{"compound": "AlN", "system": "O_i, net spin 1 μB at charge -1 and 0 μB at charge -2, in a metastable form at charge -2", "method": "r2SCAN", "remark": "one charge is never the lowest (negative U); such values missed their lab check", "Franck–Condon energy EFC in final charge state -1, from the ground-state geometry of initial charge state -2 [eV]": 1.42, "Franck–Condon energy EFC in final charge state -2, from the ground-state geometry of initial charge state -1 [eV]": 1.72}
{"compound": "cubic diamond (C)", "system": "Si_C–H_i complex, net spin 1 μB at charge 0 and 0 μB at charge -1, in a metastable form at charge -1", "method": "DD-r2SCAN", "remark": "the pair isn't bound at some charges; such values missed their lab check", "Franck–Condon energy EFC in final charge state 0, from the ground-state geometry of initial charge state -1 [eV]": 0.16, "dimensionless Huang–Rhys coupling constant S for the defect relaxing in charge state 0 from its charge -1 geometry": 1.5, "effective vibrational energy ħΩ of the charge 0 state along the 0/-1 configuration coordinate [meV]": 103, "Franck–Condon energy EFC in final charge state -1, from the ground-state geometry of initial charge state 0 [eV]": 0.16, "dimensionless Huang–Rhys coupling constant S for the defect relaxing in charge state -1 from its charge 0 geometry": 1.6, "effective vibrational energy ħΩ of the charge -1 state along the 0/-1 configuration coordinate [meV]": 103}
{"compound": "4H-SiC", "system": "B_Si–Mg_Si complex, on the quasi-cubic site of Si and the quasi-cubic site of Si, net spin 2 μB at charge -1 and 1 μB at charge -2", "method": "DD-r2SCAN", "remark": "the spin is unsure; such values missed their lab check", "Franck–Condon energy EFC in final charge state -1, from the ground-state geometry of initial charge state -2 [eV]": 0.33, "dimensionless Huang–Rhys coupling constant S for the defect relaxing in charge state -1 from its charge -2 geometry": 4.8, "effective vibrational energy ħΩ of the charge -1 state along the -1/-2 configuration coordinate [meV]": 60, "Franck–Condon energy EFC in final charge state -2, from the ground-state geometry of initial charge state -1 [eV]": 0.40, "dimensionless Huang–Rhys coupling constant S for the defect relaxing in charge state -2 from its charge -1 geometry": 5.3, "effective vibrational energy ħΩ of the charge -2 state along the -1/-2 configuration coordinate [meV]": 67}
{"compound": "diamond cubic Si", "space_group": "Fd-3m", "system": "Au on Si's site next to Se on Si's site, net spin 2 μB at charge +1 and 1 μB at charge 0", "method": "HSE06", "remark": "the spin is unsure; such values missed their lab check", "Franck–Condon energy EFC in final charge state +1, from the ground-state geometry of initial charge state 0 [eV]": 0.17, "dimensionless Huang–Rhys coupling constant S for the defect relaxing in charge state +1 from its charge 0 geometry": 11, "effective vibrational energy ħΩ of the charge +1 state along the +1/0 configuration coordinate [meV]": 15, "Franck–Condon energy EFC in final charge state 0, from the ground-state geometry of initial charge state +1 [eV]": 0.15, "dimensionless Huang–Rhys coupling constant S for the defect relaxing in charge state 0 from its charge +1 geometry": 11, "effective vibrational energy ħΩ of the charge 0 state along the +1/0 configuration coordinate [meV]": 14}
{"compound": "beta-Si3N4", "space_group": "P63/m, hexagonal", "system": "Tc_Si, net spin 1 μB at charge -2 and 0 μB at charge -3, in a metastable form at charge -2", "method": "HISS", "remark": "one charge is never the lowest (negative U); such values missed their lab check", "Franck–Condon energy EFC in final charge state -2, from the ground-state geometry of initial charge state -3 [eV]": 0.78, "dimensionless Huang–Rhys coupling constant S for the defect relaxing in charge state -2 from its charge -3 geometry": 15, "effective vibrational energy ħΩ of the charge -2 state along the -2/-3 configuration coordinate [meV]": 43, "Franck–Condon energy EFC in final charge state -3, from the ground-state geometry of initial charge state -2 [eV]": 0.76, "dimensionless Huang–Rhys coupling constant S for the defect relaxing in charge state -3 from its charge -2 geometry": 14, "effective vibrational energy ħΩ of the charge -3 state along the -2/-3 configuration coordinate [meV]": 44}
{"compound": "GaN", "system": "Be_Ga–Mg_Ga complex, net spin 0 μB at charge 0 and 1 μB at charge -1", "method": "r2SCAN", "remark": "one charge is never the lowest (negative U); the spin is unsure; one charge would lose its carrier to a band; from an extrapolated curve; such values missed their lab check", "Franck–Condon energy EFC in final charge state 0, from the ground-state geometry of initial charge state -1 [eV]": 0.23, "Franck–Condon energy EFC in final charge state -1, from the ground-state geometry of initial charge state 0 [eV]": 3.46}
{"compound": "α-quartz SiO2", "space_group": "P3221, trigonal", "system": "P_Si–O_i complex, net spin 1 μB at charge 0 and 0 μB at charge -1, in a metastable form at charge 0", "method": "HSE06", "remark": "such values missed their lab check", "Franck–Condon energy EFC in final charge state 0, from the ground-state geometry of initial charge state -1 [eV]": 1.94, "dimensionless Huang–Rhys coupling constant S for the defect relaxing in charge state 0 from its charge -1 geometry": 55, "effective vibrational energy ħΩ of the charge 0 state along the 0/-1 configuration coordinate [meV]": 31, "Franck–Condon energy EFC in final charge state -1, from the ground-state geometry of initial charge state 0 [eV]": 2.24, "dimensionless Huang–Rhys coupling constant S for the defect relaxing in charge state -1 from its charge 0 geometry": 45, "effective vibrational energy ħΩ of the charge -1 state along the 0/-1 configuration coordinate [meV]": 45}
{"compound": "monoclinic HfO2", "space_group": "P21/c", "system": "Sn on Hf's site next to interstitial H, net spin 0 μB at charge -1 and 1 μB at charge -2, in a metastable form at charge -1", "method": "DD-r2SCAN", "remark": "one charge is never the lowest (negative U); the pair isn't bound at some charges; from an extrapolated curve; such values missed their lab check", "Franck–Condon energy EFC in final charge state -2, from the ground-state geometry of initial charge state -1 [eV]": 1.23, "dimensionless Huang–Rhys coupling constant S for the defect relaxing in charge state -2 from its charge -1 geometry": 31}
{"compound": "α-Al2O3", "system": "Cu_i, net spin 1 μB at charge +2 and 0 μB at charge +1", "method": "HISS", "remark": "such values missed their lab check", "Franck–Condon energy EFC in final charge state +2, from the ground-state geometry of initial charge state +1 [eV]": 1.56, "dimensionless Huang–Rhys coupling constant S for the defect relaxing in charge state +2 from its charge +1 geometry": 20, "effective vibrational energy ħΩ of the charge +2 state along the +2/+1 configuration coordinate [meV]": 72, "Franck–Condon energy EFC in final charge state +1, from the ground-state geometry of initial charge state +2 [eV]": 1.61, "dimensionless Huang–Rhys coupling constant S for the defect relaxing in charge state +1 from its charge +2 geometry": 21, "effective vibrational energy ħΩ of the charge +1 state along the +2/+1 configuration coordinate [meV]": 71}
{"compound": "monoclinic ZrO2", "space_group": "P21/c, monoclinic", "system": "Au_Zr, net spin 1 μB at charge -2 and 0 μB at charge -3, in a metastable form at charge -3", "method": "DD-r2SCAN", "remark": "such values missed their lab check", "Franck–Condon energy EFC in final charge state -2, from the ground-state geometry of initial charge state -3 [eV]": 1.53, "dimensionless Huang–Rhys coupling constant S for the defect relaxing in charge state -2 from its charge -3 geometry": 56, "effective vibrational energy ħΩ of the charge -2 state along the -2/-3 configuration coordinate [meV]": 24, "Franck–Condon energy EFC in final charge state -3, from the ground-state geometry of initial charge state -2 [eV]": 1.34, "dimensionless Huang–Rhys coupling constant S for the defect relaxing in charge state -3 from its charge -2 geometry": 53, "effective vibrational energy ħΩ of the charge -3 state along the -2/-3 configuration coordinate [meV]": 22}
{"compound": "HfZrO4", "space_group": "Pc, monoclinic", "system": "Ge_Hf, net spin 1 μB at charge +1 and 0 μB at charge 0", "method": "HSE06", "remark": "from an extrapolated curve; such values missed their lab check", "Franck–Condon energy EFC in final charge state +1, from the ground-state geometry of initial charge state 0 [eV]": 1.17, "dimensionless Huang–Rhys coupling constant S for the defect relaxing in charge state +1 from its charge 0 geometry": 37}
{"compound": "bixbyite In2O3", "space_group": "Ia-3, cubic", "system": "Ir_In, on the In site with 6 O neighbours at a mean 2.18 Å, net spin 1 μB at charge +1 and 0 μB at charge 0", "method": "r2SCAN", "remark": "such values missed their lab check", "Franck–Condon energy EFC in final charge state +1, from the ground-state geometry of initial charge state 0 [eV]": 0.60, "dimensionless Huang–Rhys coupling constant S for the defect relaxing in charge state +1 from its charge 0 geometry": 12, "effective vibrational energy ħΩ of the charge +1 state along the +1/0 configuration coordinate [meV]": 45, "Franck–Condon energy EFC in final charge state 0, from the ground-state geometry of initial charge state +1 [eV]": 0.59, "dimensionless Huang–Rhys coupling constant S for the defect relaxing in charge state 0 from its charge +1 geometry": 12, "effective vibrational energy ħΩ of the charge 0 state along the +1/0 configuration coordinate [meV]": 44}
{"compound": "cubic Y2O3", "space_group": "Ia-3, cubic", "system": "Sn_Y, on the Y site with 6 O neighbours at a mean 2.28 Å, net spin 1 μB at charge -2 and 0 μB at charge -3", "method": "HISS", "remark": "one charge is never the lowest (negative U); such values missed their lab check", "Franck–Condon energy EFC in final charge state -2, from the ground-state geometry of initial charge state -3 [eV]": 0.93, "dimensionless Huang–Rhys coupling constant S for the defect relaxing in charge state -2 from its charge -3 geometry": 23, "effective vibrational energy ħΩ of the charge -2 state along the -2/-3 configuration coordinate [meV]": 34, "Franck–Condon energy EFC in final charge state -3, from the ground-state geometry of initial charge state -2 [eV]": 0.92, "dimensionless Huang–Rhys coupling constant S for the defect relaxing in charge state -3 from its charge -2 geometry": 23, "effective vibrational energy ħΩ of the charge -3 state along the -2/-3 configuration coordinate [meV]": 33}
{"compound": "zinc-blende GaP", "space_group": "F-43m", "system": "Ga on P's site, net spin 1 μB at charge -1 and 0 μB at charge -2", "method": "DD-r2SCAN", "remark": "such values missed their lab check", "Franck–Condon energy EFC in final charge state -1, from the ground-state geometry of initial charge state -2 [eV]": 0.25, "dimensionless Huang–Rhys coupling constant S for the defect relaxing in charge state -1 from its charge -2 geometry": 12, "effective vibrational energy ħΩ of the charge -1 state along the -1/-2 configuration coordinate [meV]": 20, "Franck–Condon energy EFC in final charge state -2, from the ground-state geometry of initial charge state -1 [eV]": 0.29, "dimensionless Huang–Rhys coupling constant S for the defect relaxing in charge state -2 from its charge -1 geometry": 12, "effective vibrational energy ħΩ of the charge -2 state along the -1/-2 configuration coordinate [meV]": 24}
{"compound": "hexagonal La2O3", "space_group": "P-3m1", "system": "vanadium (V, which isn't a vacancy) on La's site, net spin 2 μB at charge 0 and 3 μB at charge -1", "method": "HSE06", "remark": "from an extrapolated curve; such values missed their lab check", "Franck–Condon energy EFC in final charge state -1, from the ground-state geometry of initial charge state 0 [eV]": 1.51}
{"compound": "ZnO", "system": "Pt_Zn, net spin 0 μB at charge 0 and 1 μB at charge -1, in a metastable form at charge 0", "method": "HSE06", "remark": "from an extrapolated curve; such values missed their lab check", "Franck–Condon energy EFC in final charge state -1, from the ground-state geometry of initial charge state 0 [eV]": 0.92, "dimensionless Huang–Rhys coupling constant S for the defect relaxing in charge state -1 from its charge 0 geometry": 34}
{"compound": "β-Ga2O3", "space_group": "C2/m", "system": "Al on Ga's site next to a vacancy of O, on the Ga site with 6 O neighbours at a mean 2.00 Å and the O site with 4 Ga neighbours at a mean 2.01 Å, net spin 0 μB at charge +2 and 1 μB at charge +1, in a metastable form at charge +1", "method": "HSE06", "remark": "one charge is never the lowest (negative U); it has rearranged away from the named sites; the pair isn't bound at some charges; from an extrapolated curve; such values missed their lab check", "Franck–Condon energy EFC in final charge state +1, from the ground-state geometry of initial charge state +2 [eV]": 0.89, "dimensionless Huang–Rhys coupling constant S for the defect relaxing in charge state +1 from its charge +2 geometry": 31}